DFT results

transition-state theory on optB88-vdW//r²SCAN+rVV10 gives the reaction [C5H7O2]* + MoO2Cl2 → Cl* + [C5H7O2]MoO2Cl at a full inhibitor layer of acetylacetone (enol) (bound by Hacac + NH2* → C5H7O2* + NH3; 3.4 per nm²), less one molecule per cell, on a-Si$_{3}$N$_{4}$ with an areal density of 4.3 per nm² for NH$_{2}$ and 4.3 per nm² for NH (1.16 nm² supercell, gas pressure 10 Pa) (remark: not checked against measurements; its edge-sharing tetrahedra may be unusually reactive; one patch of a glass that a learned potential made; the slab has a lower form; with estimated vibrations) a log10 of the net rate per site in s⁻¹ at 250 °C, ignoring competing reactions of -16.2, a log10 of the net rate per site in s⁻¹ at 400 °C, ignoring competing reactions of -12.9 and a log10 of the net rate per site in s⁻¹ at 550 °C, ignoring competing reactions of -10.8.
transition-state theory on ωB97M-V//r²SCAN+rVV10 gives the reaction OctSH → C8H17S* + H* (by S-H scission; OctSH = 1-octanethiol) on non-crystalline Al$_{2}$O$_{3}$ with 7.2 surface OH groups per square nanometer (2.22 nm² supercell, gas pressure 10 Pa) (remark: r2SCAN+rVV10 missed its lab check on sticking probabilities; one patch of a glass that a learned potential made; the product can fall back, so it assumes a further step that takes 1 s; the slab has a lower form; with estimated vibrations) a log10 of the net rate per site in s⁻¹ at 150 °C, ignoring competing reactions of -8.3, a log10 of the net rate per site in s⁻¹ at 250 °C, ignoring competing reactions of -9.6, a log10 of the net rate per site in s⁻¹ at 350 °C, ignoring competing reactions of -10.7 and a log10 of the net rate per site in s⁻¹ at 450 °C, ignoring competing reactions of -11.5.
transition-state theory on optB88-vdW//r²SCAN+rVV10 predicts that the reaction Mo(MeCp)(CO)2(NO) → Mo(MeCp)(CO)(NO)* + CO (Mo(MeCp)(CO)2(NO) = dicarbonyl(methylcyclopentadienyl)(nitrosyl)molybdenum) on non-crystalline SiO$_{2}$ with 4.1 surface OH groups per square nanometer (1.45 nm² supercell, gas pressure 10 Pa) (remark: r2SCAN+rVV10 missed its lab check on sticking probabilities; a lower path may exist; one patch of a glass that a learned potential made; the slab has a lower form; with estimated vibrations) has a log10 of the net rate per site in s⁻¹ at 150 °C, ignoring competing reactions of -11.1, a log10 of the net rate per site in s⁻¹ at 250 °C, ignoring competing reactions of -8.9, a log10 of the net rate per site in s⁻¹ at 350 °C, ignoring competing reactions of -7.7 and a log10 of the net rate per site in s⁻¹ at 450 °C, ignoring competing reactions of -6.9.
transition-state theory on rev-vdW-DF2//r²SCAN+rVV10 predicts that the reaction HfCl4 → HfCl3* + Cl* at a full inhibitor layer of benzenethiol (bound by PhSH → C6H5* + S* + ½ H2; 2.0 per nm²) on bare (110) face of tungsten (1.48 nm² supercell, gas pressure 10 Pa) (remark: not checked against measurements; the product can fall back, so it assumes a further step that takes 1 s; with estimated vibrations) has a log10 of the net rate per site in s⁻¹ at 150 °C, ignoring competing reactions of -2.8, a log10 of the net rate per site in s⁻¹ at 250 °C, ignoring competing reactions of -4.9 and a log10 of the net rate per site in s⁻¹ at 350 °C, ignoring competing reactions of -6.4.
transition-state theory on r²SCAN+rVV10 predicts that the reaction Ru(tmm)(CO)3 → C7H5O3Ru* + H* (by C-H scission; Ru(tmm)(CO)3 = tricarbonyl(trimethylenemethane)ruthenium) at a full inhibitor layer of butylphosphonic acid (bound by BuPO3H2 → PC4H10O3* + ½ H2; 5.7 per nm²), less one molecule per cell, on bare (0001) face of ruthenium (1.57 nm² supercell, gas pressure 10 Pa) (remark: not checked against measurements; assumes that the H is carried off; from a constrained structure, not a true saddle; the reference layer relaxed to a lower form; the top may be a constrained point on the way into the layer; with estimated vibrations) has a log10 of the net rate per site in s⁻¹ at 150 °C, ignoring competing reactions of -19.1, a log10 of the net rate per site in s⁻¹ at 250 °C, ignoring competing reactions of -15.7 and a log10 of the net rate per site in s⁻¹ at 350 °C, ignoring competing reactions of -13.3.
transition-state theory on HSE06-D3(BJ)//r²SCAN+rVV10 predicts that the reaction O-H* + HfCp(NMe2)3 → O-Hf(C5H5)(NMe2)2* + HNMe2 (HfCp(NMe2)3 = (cyclopentadienyl)tris(dimethylamido)hafnium) at a full inhibitor layer of 3-hexyne (bound by hexyne + H* → C6H11*; 2.5 per nm²) on amorphous HfO2 with 6.7 OH per nm² (1.19 nm² cell, gas at 10 Pa) (remark: not checked against measurements; a surface atom is drawn up, over an unknown barrier; an unconfirmed saddle; one patch of a glass that a learned potential made; with estimated vibrations) has a log10 of the net rate per site in s⁻¹ at 150 °C, ignoring competing reactions of -25.9, a log10 of the net rate per site in s⁻¹ at 250 °C, ignoring competing reactions of -22.3 and a log10 of the net rate per site in s⁻¹ at 350 °C, ignoring competing reactions of -19.9.
transition-state theory on optB88-vdW//r²SCAN+rVV10 gives the reaction Ru(tmm)(CO)3 → Ru(tmm)(CO)2* + CO* (Ru(tmm)(CO)3 = tricarbonyl(trimethylenemethane)ruthenium) at a full inhibitor layer of methanesulfonic acid (bound by MeSO3H → CH3SO3* + ½ H2; 5.4 per nm²), less one molecule per cell, on bare (111) face of copper (1.48 nm² supercell, gas pressure 10 Pa) (remark: not checked against measurements; from a constrained structure, not a true saddle; the inhibitors move aside, over an unknown barrier; the product can fall back, so it assumes a further step that takes 1 s; the reference layer relaxed to a lower form; with estimated vibrations) a log10 of the net rate per site in s⁻¹ at 150 °C, ignoring competing reactions of -18.6, a log10 of the net rate per site in s⁻¹ at 250 °C, ignoring competing reactions of -16.6 and a log10 of the net rate per site in s⁻¹ at 350 °C, ignoring competing reactions of -16.0.